DFT results

Formula & Space group & System & Functional & Result \\
\hline
monoclinic Ga$_{2}$O$_{3}$ & - & $\mathrm{In_{Ga}}$–$\mathrm{Mg_{Ga}}$ center, charge -1, on the Ga site with 6 O at 1.94 to 2.07 Å, atom: Mg with 6 O at 1.98 to 2.15 Å, part of the defect & DFT (r2SCAN) & ground-state q$_{Bader}$(Mg) 1.69 e \\
PtAl$_{2}$ & Fm$\bar{3}$m, #225 & $\mathrm{Mg_{Pt}}$ center & DFT (r2SCAN) & QTAIM atomic charge q(Mg) 1.29 e; magnetic moment on the Mg atom 0 μ_B; defect relaxation volume 12.2 Å³; d$_{min}$(Mg-Al) 2.77 Å \\
bixbyite In$_{2}$O$_{3}$ & Ia$\bar{3}$, #206 & $\mathrm{Mg_{In}}$–$\mathrm{Mg_{In}}$ center, charge 0, on the In site with 6 O at 2.13 to 2.23 Å, atom: Mg with 5 O at 1.98 to 2.15 Å, part of the defect & DFT (r2SCAN) & ground-state q$_{Bader}$(Mg) 1.69 e \\